First-principles data

HfO2 in the tetragonal P42/nmc structure with Ni replacing 3.12% of the cations, charge-balanced by vacancies on 1.56% of the O sites, unstressed, disorder represented by a single Hf31NiO63 quasirandom cell / GGA-PBEsol (remark: not checked against measurements; the tetragonal cell is distorted, and is tetragonal only on average) / pseudocubic lattice parameter, shortest axis 5.055 angstrom / intermediate axis length of the pseudocubic unit cell 5.057 angstrom / longest pseudocubic lattice parameter 5.153 angstrom
the transition state of the gas-phase ligand exchange Rh(C2H4)2Cp + Al(CH3)3 → Rh(C2H4)2(CH3) + Al(CH3)2Cp, singlet path, step 1 of 2 / ωB97X-D3(BJ) / imag. freq. (abs. value) 121 1/cm / Hirshfeld charge of the first reactant fragment 0.25 e
Si(100)-2×1:H, with a single H on every dimer atom, reaction Si-H* + SiH3Cl → Si-SiH3* + HCl, lateral cell area 1.18 nm², under 10 Pa of gas / transition-state theory on ωB97M-V//r2SCAN+rVV10 (remark: r2SCAN+rVV10 missed its lab check on sticking probabilities; with estimated vibrations) / log10 of the site-normalised net rate (s⁻¹) at 150 °C, parallel reactions not considered -18.5 / log10 of the site-normalised net rate (s⁻¹) at 250 °C, parallel reactions not considered -14.7 / log10 of the site-normalised net rate (s⁻¹) at 350 °C, parallel reactions not considered -12.0 / log10 of the site-normalised net rate (s⁻¹) at 450 °C, parallel reactions not considered -10.1
gaseous InH3(NH3)⁺, doublet, in loosely held pieces, cation of: amminetrihydridoindium / ωB97X-D3(BJ) / Hirshfeld charge on In 0.47 e / integrated spin density on the In atom (Hirshfeld partitioning) 0.73
a 3-atom W cluster on Al(111), lowest form found, unreacted with the surface / r2SCAN+rVV10 (remark: this method missed its lab check; includes a reaction with the surface) / energy to remove one atom from the cluster as an isolated adatom 2.75 eV
macedonite (lead titanate), point defect Cr(Ti) / r²SCAN / net atomic charge of Cr from Bader analysis, defect charge state +2 2.24 e / net atomic charge of Cr from Bader analysis, defect charge state +1 2.16 e / net atomic charge of Cr from Bader analysis, defect charge state 0 2.03 e / net atomic charge of Cr from Bader analysis, defect charge state -1 1.85 e
wurtzite AlN with 12.5% Ca and 12.5% Hf on the cation sublattice, zero stress, single Al36Ca6Hf6N48 SQS, homogeneous polarization switching via the nonpolar h-BN-like phase / r²SCAN (remark: the same calculation in r2SCAN+rVV10 missed its lab check; real films switch at far lower fields) / intrinsic coercive field from the maximum slope of the switching path, forward 22.0 MV/cm / intrinsic coercive field from the maximum slope of the switching path, backward 20.2 MV/cm
PdAl (P213, cubic), (201) slab, outer planes as cut: Pd/Pd/Al/Al at depths of 0.0/0.2/0.4/0.7 Å / RPBE//rev-vdW-DF2 (remark: not checked against measurements) / surface energy 1.61 J m⁻²